DFT results

| Formula | Symmetry | Case | Method | Remark | Result |
|---|---|---|---|---|---|
| tetragonal Zr4GaSi | P4/mcc, #124 | (101)-oriented surface, slab thickness = 8.3 Å | vdW-DF3-opt2 | doubtful: it includes the strain energy of another functional's geometry | surface energy γ 2.1 J m⁻² |
| monoclinic In2SSe2 | C2/m, #12 | - | r²SCAN+D3(BJ) | - | cell length a 20.19 Å; b 3.969 Å; cell parameter along the c axis 6.798 Å; calculated density 5.119 g/cm3; average nearest-neighbor distance ⟨d_NN⟩ 2.573 Å; conventional-cell β 91.82 deg |
| BaMg11Zn | C2/m | neutral Mg interstitial, 52-atom cell | r²SCAN | - | largest host-atom relaxation distance 1.999 Å |
| orthorhombic In3Te | Pnma, #62 | - | GGA-PBEsol | - | ΔH_f -0.1 eV/atom |
| tetragonal Np2Pt2In | P4/mbm, #127 | - | r²SCAN | not the ground state | density of states N(E) averaged over approximately E_F ± 0.2 eV 0.899 states/eV per atom; degree of spin polarisation around E_F 45.62 %; maximum local spin moment 3.652 μ_B |
| tetragonal TiNb2Ge2 | P4/mbm, #127 | neutral niobium vacancy (VNb), 30-atom host supercell | r²SCAN | - | density of states N(E) averaged over approximately E_F ± 0.4 eV 0.445 states/eV per atom |
| trigonal CoSi4 | P3_121, #152 | neutral silicon vacancy (VSi) (site 3 of 3), 30-atom host supercell | HISS | doubtful: the average over energy may be far from the value at the Fermi level itself, and can even change the other way | density of states N(E) averaged over approximately E_F ± 0.4 eV 0.174 states/eV per atom |
| rhombohedral KGdS2 | R-3m, #166 | (11-20)-oriented surface, slab thickness = 4.0 Å | HSE | - | electron affinity χ 1.9 eV |